Nb10Pb7 [P-31m], (0001) biaxial strain, ε = -2.4% by PET-MAD-S 1.6 (machine-learned potential) -> atomic volume 20.8 Å³ per atom
Au4Cu3Mn2 [C2/m] by PET-OMat-S (machine-learned potential) -> atomic volume 15.2 Å³ per atom